First-principles data

1. reaction Ir(C2H4)2(Cp)* → Ir(C2H4)2* + (Cp)* on Ir(100): harmonic transition-state theory on rev-vdW-DF2 (remark: this method missed its lab check on barriers; DFT didn't follow the whole path) log10 of the rate constant of the forward reaction in s⁻¹ at 200 °C 10.4, log10 of the rate constant of the forward reaction in s⁻¹ at 300 °C 10.7, log10 of the rate constant of the forward reaction in s⁻¹ at 400 °C 10.9, log10 of the probability of reaction per surface impingement from the gas at 300 °C 0.0
2. dissociation of adsorbed SiH3SiH to adsorbed SiH3 and SiH on Sc/Si-terminated ScSi(010) (c < a < b setting): harmonic transition-state theory on r²SCAN+rVV10//rev-vdW-DF2 (remark: the same calculation in rev-vdW-DF2 missed its lab check on barriers; the saddle has no imaginary mode on a rigid slab) log10 of the rate constant of the forward reaction in s⁻¹ at 200 °C 9.8, log10 of the rate constant of the forward reaction in s⁻¹ at 300 °C 10.3, log10 of the rate constant of the forward reaction in s⁻¹ at 400 °C 10.7, log10(k_rev/s⁻¹) at 300 °C, per site at unit coverages 5.9
3. Si2Cl6(ads) → SiCl2SiCl3(ads) + Cl(ads) on Si-terminated CoSi2(111), iPr-dad-precovered at 0.7 nm⁻², 1.49 nm² cell, iPr-dad: 1,4-diisopropyl-1,4-diazabutadiene: harmonic transition-state theory on rev-vdW-DF2 (remark: this method missed its lab check on clean surfaces' barriers; may be too fast, as any rise to the separated fragments isn't counted) log10 of the rate constant of the forward reaction in s⁻¹ at 200 °C 2.7, log10 of the rate constant of the forward reaction in s⁻¹ at 300 °C 4.3, log10 of the rate constant of the forward reaction in s⁻¹ at 400 °C 5.4, log₁₀ of the reaction probability per gas-surface collision at 300 °C, without blocking by the layer -6.8
4. reaction Al(N(CH3)2)(Cp)* → Al(Cp)* + N(CH3)2* on Al/Cu-terminated η2-CuAl(001) (axes b < c < a): harmonic transition-state theory on optB88-vdW//rev-vdW-DF2 (remark: the same calculation in rev-vdW-DF2 missed its lab check on barriers; no saddle was found on the path) log10 of the rate constant of the forward reaction in s⁻¹ at 200 °C 6.0, log10 of the rate constant of the forward reaction in s⁻¹ at 300 °C 7.6, log10 of the rate constant of the forward reaction in s⁻¹ at 400 °C 8.7, log10(k_rev/s⁻¹) at 300 °C, per site at unit coverages 11.8
5. reaction CoCp2* + O* → Co(Cp)* + cyclo[CH(O)CHCHCHCH]* on Co(0001): harmonic transition-state theory on optB88-vdW//rev-vdW-DF2 (remark: the same calculation in rev-vdW-DF2 missed its lab check on barriers; only an estimate, as no saddle converged) common logarithm of the rate constant of the forward reaction in s⁻¹ per site, at 200 °C and unit coverages -0.7, common logarithm of the rate constant of the forward reaction in s⁻¹ per site, at 300 °C and unit coverages 1.6, common logarithm of the rate constant of the forward reaction in s⁻¹ per site, at 400 °C and unit coverages 3.1, log10(k_rev/s⁻¹) at 300 °C, per site at unit coverages -0.6
6. the reaction SiH2Cl2* → SiH2Cl* + Cl* on Si-terminated NbSi2(10-12) precovered with 7.8 CH3 per nm², 1.53 nm² cell: harmonic transition-state theory on RPBE//rev-vdW-DF2 (remark: the surface itself rearranges; it may split as it lands; the layer rearranges into a higher form than its reference, and a lower one may exist; may include a further rebuilding of the surface; the reactant is unbound in this method, so this means little) log10 of the rate constant of the forward reaction in s⁻¹ at 200 °C -10.1, log10 of the rate constant of the forward reaction in s⁻¹ at 300 °C -6.5, log10 of the rate constant of the forward reaction in s⁻¹ at 400 °C -4.0
7. the reaction Al(CH3CH(CH2)CH3)F2* → Al(CH3CH(CH2)CH3)F* + F* on Al-terminated Ni2Al3(10-11): harmonic transition-state theory on rev-vdW-DF2 (remark: this method missed its lab check on barriers) log10 of the rate constant of the forward reaction in s⁻¹ at 200 °C 6.0, log10 of the rate constant of the forward reaction in s⁻¹ at 300 °C 7.3, log10 of the rate constant of the forward reaction in s⁻¹ at 400 °C 8.2, log10(k_rev/s⁻¹) at 300 °C, per site at unit coverages 9.8, log10 of the probability of reaction per surface impingement from the gas at 300 °C 0.0
8. CH3CHCHC* → CH2CHCHC* + H* on the Ni/Si-terminated NiSi(010) surface (lattice parameters b < a < c): harmonic transition-state theory on r²SCAN+rVV10//rev-vdW-DF2 (remark: the same calculation in rev-vdW-DF2 missed its lab check on barriers) log10 of the rate constant of the forward reaction in s⁻¹ at 200 °C 2.2, log10 of the rate constant of the forward reaction in s⁻¹ at 300 °C 4.1, log10 of the rate constant of the forward reaction in s⁻¹ at 400 °C 5.5, log10(k_rev/s⁻¹) at 300 °C, per site at unit coverages 2.8
9. elementary step CH2CHCHCH2* + * → CH2CHCHCH* + H* on Rh(100): harmonic transition-state theory on optB88-vdW//rev-vdW-DF2 (remark: the same calculation in rev-vdW-DF2 missed its lab check on barriers) log10 of the rate constant of the forward reaction in s⁻¹ at 200 °C 7.5, log10 of the rate constant of the forward reaction in s⁻¹ at 300 °C 8.4, log10 of the rate constant of the forward reaction in s⁻¹ at 400 °C 9.1, log10(k_rev/s⁻¹) at 300 °C, per site at unit coverages 8.2, log10 of the probability of reaction per surface impingement from the gas at 300 °C 0.0
10. reaction Ru(CH2CHCH2)2(cod)* → Ru(CH2CHCH2)2* + cod* on Ru(0001) precovered with 1.9 CH2CHCH2 per nm², 1.59 nm² cell, cod: 1,5-cyclooctadiene: harmonic transition-state theory on r²SCAN+rVV10//rev-vdW-DF2 (remark: the same calculation in rev-vdW-DF2 missed its lab check on clean surfaces' barriers; DFT didn't follow the whole path; the saddle is mainly another motion than the bond's breaking; may be too fast, as any rise to the separated fragments isn't counted) log10 of the rate constant of the forward reaction in s⁻¹ at 200 °C -3.2, log10 of the rate constant of the forward reaction in s⁻¹ at 300 °C 0.0, log10 of the rate constant of the forward reaction in s⁻¹ at 400 °C 2.2, log₁₀ of the reaction probability per gas-surface collision at 300 °C, without blocking by the layer -3.2
11. the reaction Al(CH3CH(CH2)CH3)3* → Al(CH3CH(CH2)CH3)2* + CH3CH(CH2)CH3* on Al-terminated NiAl(100): harmonic transition-state theory on rev-vdW-DF2 (remark: this method missed its lab check on barriers) log10 of the rate constant of the forward reaction in s⁻¹ at 200 °C 12.3, log10 of the rate constant of the forward reaction in s⁻¹ at 300 °C 12.3, log10 of the rate constant of the forward reaction in s⁻¹ at 400 °C 12.4, log10(k_rev/s⁻¹) at 300 °C, per site at unit coverages 2.9, log10 of the probability of reaction per surface impingement from the gas at 300 °C 0.0
12. the reaction SiH3CH3* → CH3* + SiH3* on Si-terminated TaSi2(10-12) precovered with 15.7 F per nm², 1.53 nm² cell: harmonic transition-state theory on r²SCAN+rVV10//rev-vdW-DF2 (remark: the same calculation in rev-vdW-DF2 missed its lab check on clean surfaces' barriers; the surface itself rearranges; the layer rearranges into a lower form than its reference; the layer has a lower arrangement that the search missed; the barrier may be too high, as the path starts above the reactants' lowest state; counts from the reactant's rearranged layer; the top may be too high, as its layer is in a higher form than the reactant's; the search may have missed a lower arrangement of the layer; may include a further rebuilding of the surface) log10 of the rate constant of the forward reaction in s⁻¹ at 200 °C -5.6, log10 of the rate constant of the forward reaction in s⁻¹ at 300 °C -2.6, log10 of the rate constant of the forward reaction in s⁻¹ at 400 °C -0.5
13. reaction TiCpCl3* → TiCl3* + (Cp)* on Al-terminated Al3Ti(110) precovered with 17.1 H per nm², lateral cell area: 1.4 nm²: harmonic transition-state theory on optB88-vdW//rev-vdW-DF2 (remark: the same calculation in rev-vdW-DF2 missed its lab check on clean surfaces' barriers; the layer rearranges into a higher form than its reference, and a lower one may exist; the search may have missed a lower arrangement of the layer; the path may rise further; only an estimate, as no saddle converged; may be too fast, as any rise to the separated fragments isn't counted) log10 of the rate constant of the forward reaction in s⁻¹ at 200 °C -0.7, log10 of the rate constant of the forward reaction in s⁻¹ at 300 °C 1.7, log10 of the rate constant of the forward reaction in s⁻¹ at 400 °C 3.3
14. reaction MoCp(CO)2(NO)* → MoCp(CO)2* + NO* on Mo(111): harmonic transition-state theory on RPBE//rev-vdW-DF2 (remark: an adsorbate's ring lies on the surface, and has nearly left its metal; it probably has a faster way to split) log10 of the rate constant of the forward reaction in s⁻¹ at 200 °C 13.0, log10 of the rate constant of the forward reaction in s⁻¹ at 300 °C 13.0, log10 of the rate constant of the forward reaction in s⁻¹ at 400 °C 13.0
15. reaction SiH3N(CH3)2* → N(CH3)2* + SiH3* on Ru/Si-terminated CsCl-type RuSi(110) precovered with 12.3 O per nm², lateral cell area: 0.97 nm²: harmonic transition-state theory on optB88-vdW//rev-vdW-DF2 (remark: the same calculation in rev-vdW-DF2 missed its lab check on clean surfaces' barriers; the surface itself rearranges; the layer rearranges into a lower form than its reference; an adsorbed state may be short-lived; it may split as it lands; counts from the reactant's rearranged layer; the top may be too high, as its layer is in a higher form than the reactant's; the search may have missed a lower arrangement of the layer; may include a further rebuilding of the surface; may be too fast, as any rise to the separated fragments isn't counted) log10 of the rate constant of the forward reaction in s⁻¹ at 200 °C -10.6, log10 of the rate constant of the forward reaction in s⁻¹ at 300 °C -7.1, log10 of the rate constant of the forward reaction in s⁻¹ at 400 °C -4.6
16. elementary step WBr5* → WBr4* + Br* on the Si termination of tetragonal WSi2(112) at 6.4 nm⁻² Cl precoverage, lateral cell area: 1.24 nm²: harmonic transition-state theory on r²SCAN+rVV10//rev-vdW-DF2 (remark: the same calculation in rev-vdW-DF2 missed its lab check on clean surfaces' barriers; the surface itself rearranges; the layer rearranges into a higher form than its reference, and a lower one may exist; the layer has a lower arrangement that the search missed; may include a further rebuilding of the surface; may be too fast, as any rise to the separated fragments isn't counted) log10 of the rate constant of the forward reaction in s⁻¹ at 200 °C 10.6, log10 of the rate constant of the forward reaction in s⁻¹ at 300 °C 10.9, log10 of the rate constant of the forward reaction in s⁻¹ at 400 °C 11.1
17. the reaction Cu(Me-amd)* → Cu(CH3NC(CH3)NCH2)* + H* on Al-terminated θ-CuAl2(001) precovered with 6.2 C2H5 per nm², 1.46 nm² cell, Me-amd: N,N'-dimethylacetamidinate: harmonic transition-state theory on r²SCAN+rVV10//rev-vdW-DF2 (remark: the same calculation in rev-vdW-DF2 missed its lab check on clean surfaces' barriers; the surface itself rearranges; the layer rearranges into a higher form than its reference, and a lower one may exist; the layer has a lower arrangement that the search missed; may be too fast, as any rise to the separated fragments isn't counted) log10 of the rate constant of the forward reaction in s⁻¹ at 200 °C -2.4, log10 of the rate constant of the forward reaction in s⁻¹ at 300 °C 0.2, log10 of the rate constant of the forward reaction in s⁻¹ at 400 °C 2.1
18. surface reaction cyclo[C(CH3)(SiI)CHCHCHCH]* → (MeCp)* + SiI* over Si-terminated HfSi(210), axis setting b < c < a: harmonic transition-state theory on rev-vdW-DF2 (remark: this method missed its lab check on barriers) log10 of the rate constant of the forward reaction in s⁻¹ at 200 °C 7.1, log10 of the rate constant of the forward reaction in s⁻¹ at 300 °C 8.2, log10 of the rate constant of the forward reaction in s⁻¹ at 400 °C 8.9, log10(k_rev/s⁻¹) at 300 °C, per site at unit coverages 4.6
19. reaction Ta((CH3)3CN)(N(CH3)2)2(NH2)* → Ta((CH3)3CN)(N(CH3)2)(NH2)* + N(CH3)2* on N-terminated ε-TaN(10-11): harmonic transition-state theory on rev-vdW-DF2 (remark: this method missed its lab check on barriers) log10 of the rate constant of the forward reaction in s⁻¹ at 200 °C 10.0, log10 of the rate constant of the forward reaction in s⁻¹ at 300 °C 10.7, log10 of the rate constant of the forward reaction in s⁻¹ at 400 °C 11.2, log10(k_rev/s⁻¹) at 300 °C, per site at unit coverages 0.5
20. breakdown of Al(C2H5)2Cl already adsorbed on Al/Ru-terminated RuAl(110) into Al(C2H5)Cl* and C2H5*: harmonic transition-state theory on rev-vdW-DF2 (remark: this method missed its lab check on barriers) log10 of the rate constant of the forward reaction in s⁻¹ at 200 °C 11.2, log10 of the rate constant of the forward reaction in s⁻¹ at 300 °C 11.6, log10 of the rate constant of the forward reaction in s⁻¹ at 400 °C 11.8, log10(k_rev/s⁻¹) at 300 °C, per site at unit coverages 9.4, log10 of the probability of reaction per surface impingement from the gas at 300 °C 0.0
21. reaction HfH(NH2)CpCl* → HfH(NH2)(Cp)* + Cl* on Hf/N-terminated HfN(100): harmonic transition-state theory on r²SCAN+rVV10//rev-vdW-DF2 (remark: the same calculation in rev-vdW-DF2 missed its lab check on barriers) log10 of the rate constant of the forward reaction in s⁻¹ at 200 °C 8.9, log10 of the rate constant of the forward reaction in s⁻¹ at 300 °C 9.6, log10 of the rate constant of the forward reaction in s⁻¹ at 400 °C 10.1, log10(k_rev/s⁻¹) at 300 °C, per site at unit coverages 10.4
22. reaction Zr(N(CH3)2)3(Cp)* → Zr(N(CH3)2)2(Cp)* + N(CH3)2* on Si-terminated ZrSi2(021) (axes c < a < b): harmonic transition-state theory on RPBE//rev-vdW-DF2 (remark: the reactant is unbound in this method, so this means little) log10 of the rate constant of the forward reaction in s⁻¹ at 200 °C 6.8, log10 of the rate constant of the forward reaction in s⁻¹ at 300 °C 7.8, log10 of the rate constant of the forward reaction in s⁻¹ at 400 °C 8.4
23. reaction Ti(CH3)2Cp2* → Ti(cyclo[CCHCHCHCH])(CH3)2(Cp)* + H* on Si-terminated C54-TiSi2(111) precovered with 5.5 I per nm², lateral cell area: 1.82 nm²: harmonic transition-state theory on rev-vdW-DF2 (remark: this method missed its lab check on clean surfaces' barriers; the surface itself rearranges; the layer rearranges into a higher form than its reference, and a lower one may exist; may be too fast, as any rise to the separated fragments isn't counted) log10 of the rate constant of the forward reaction in s⁻¹ at 200 °C -0.8, log10 of the rate constant of the forward reaction in s⁻¹ at 300 °C 1.5, log10 of the rate constant of the forward reaction in s⁻¹ at 400 °C 3.1, log₁₀ of the reaction probability per gas-surface collision at 300 °C, without blocking by the layer -11.3
24. elementary step cyclo[CH(SiH2)CHCHCHCH]* → cyclo[CH(SiH)CHCHCHCH]* + H* on the Si/Ti-terminated Ti5Si3(0001) surface: harmonic transition-state theory on RPBE//rev-vdW-DF2 (remark: the program warned about an electronic state; the barrier may be too low, as DFT didn't follow the whole path) log10 of the rate constant of the forward reaction in s⁻¹ at 200 °C 7.1, log10 of the rate constant of the forward reaction in s⁻¹ at 300 °C 8.2, log10 of the rate constant of the forward reaction in s⁻¹ at 400 °C 9.1, log10(k_rev/s⁻¹) at 300 °C, per site at unit coverages 6.4
25. RhF6* dissociation to RhF5* and F* on the Al/Rh-terminated RhAl(110) surface at a preadsorbed C2H5 coverage of 4.0 nm⁻², lateral cell area: 1.01 nm²: harmonic transition-state theory on RPBE//rev-vdW-DF2 (remark: the layer rearranges into a higher form than its reference, and a lower one may exist; an adsorbed state may be short-lived; it may split as it lands; may be too fast, as any rise to the separated fragments isn't counted) log10 of the rate constant of the forward reaction in s⁻¹ at 200 °C 13.0, log10 of the rate constant of the forward reaction in s⁻¹ at 300 °C 13.1, log10 of the rate constant of the forward reaction in s⁻¹ at 400 °C 13.1
26. the reaction cyclo[C(O)CCH2CH2CHCCH2CH2]* → cyclo[C(O)CCHCH2CHCCH2CH2]* + H* on Pt(111): harmonic transition-state theory on RPBE//rev-vdW-DF2 log10 of the rate constant of the forward reaction in s⁻¹ at 200 °C 8.0, log10 of the rate constant of the forward reaction in s⁻¹ at 300 °C 8.9, log10 of the rate constant of the forward reaction in s⁻¹ at 400 °C 9.5, log10(k_rev/s⁻¹) at 300 °C, per site at unit coverages 4.5
27. Al(CH3)F* splitting into AlF* and CH3* on the (110) facet of D0₂₃-ZrAl3, Al-terminated: harmonic transition-state theory on r²SCAN+rVV10//rev-vdW-DF2 (remark: the same calculation in rev-vdW-DF2 missed its lab check on barriers) log10 of the rate constant of the forward reaction in s⁻¹ at 200 °C 6.9, log10 of the rate constant of the forward reaction in s⁻¹ at 300 °C 7.9, log10 of the rate constant of the forward reaction in s⁻¹ at 400 °C 8.6, log10(k_rev/s⁻¹) at 300 °C, per site at unit coverages 12.5
28. SiH2Cl–H bond-breaking step SiH3Cl* → SiH2Cl* + H* on Si-terminated NiSi2(111) with 7.8 CO nm⁻² preadsorbed, lateral cell area: 1.15 nm²: harmonic transition-state theory on rev-vdW-DF2 (remark: this method missed its lab check on clean surfaces' barriers; the surface itself rearranges; the layer rearranges into a lower form than its reference; an adsorbed state may be short-lived; the layer has a lower arrangement that the search missed; counts from the reactant's rearranged layer; the layer is metastable) log10 of the rate constant of the forward reaction in s⁻¹ at 200 °C 2.0, log10 of the rate constant of the forward reaction in s⁻¹ at 300 °C 3.7, log10 of the rate constant of the forward reaction in s⁻¹ at 400 °C 5.0
29. Ni(CH3N(CH2)CH2CH(CH3)O)* → Ni* + CH3N(CH2)CH2CH(CH3)O* on Ni(111): harmonic transition-state theory on rev-vdW-DF2 (remark: this method missed its lab check on barriers; DFT didn't follow the whole path) log10 of the rate constant of the forward reaction in s⁻¹ at 200 °C 4.7, log10 of the rate constant of the forward reaction in s⁻¹ at 300 °C 6.0, log10 of the rate constant of the forward reaction in s⁻¹ at 400 °C 6.8, log10(k_rev/s⁻¹) at 300 °C, per site at unit coverages 9.0